r²SCAN gives a substitutional F impurity at the O site paired with a substitutional C impurity at the Si site in quartz (silica) (P3$_{2}$21, no. 154) (charge 0, C1 symmetry, atom: the defect's C, with 3 O as neighbours) a single-atom (Einstein) wavenumber (stiffest axis, with all other atoms held) of 1026 cm-1, a single-atom (Einstein) wavenumber (middle axis, with all other atoms held) of 967 cm-1 and a single-atom (Einstein) wavenumber (softest axis, with all other atoms held) of 746 cm-1.
HSE06 at r2SCAN's lattice predicts that a substitutional O impurity at the C site paired with a substitutional Ge impurity at the Si site in 4H-silicon carbide (P6$_{3}$mc, no. 186) (4H polytype, charge +2, C3v symmetry, atom: the defect's O, with 3 Si and 1 Ge as neighbours) has a single-atom (Einstein) wavenumber (stiffest axis, with all other atoms held) of 417 cm-1.
r²SCAN predicts that a H interstitial defect paired with a substitutional Nb impurity at the Hf site in monoclinic hafnium oxide (P2$_{1}$/c, no. 14) (charge +1, C1 symmetry, atom: the defect's H, with 1 O and 1 Nb as neighbours) has a single-atom (Einstein) wavenumber (stiffest axis, with all other atoms held) of 3350 cm-1, a single-atom (Einstein) wavenumber (middle axis, with all other atoms held) of 937 cm-1 and a single-atom (Einstein) wavenumber (softest axis, with all other atoms held) of 774 cm-1.
RPBE at r2SCAN's lattice predicts that a Si self-interstitial paired with substitutional Ge in silicon (charge 0, Cs symmetry, atom: the defect's Si, with 4 Si and 1 Ge as neighbours) has a single-atom (Einstein) wavenumber (stiffest axis, with all other atoms held, 64-site cell, one k-point) of 362 cm-1.